Computed values

HSE run on Ba1 Cl6 Pb2 (P3̄1m) finished: computed least direct gap = 4.58 eV, computed band gap with spin-orbit coupling = 3.95 eV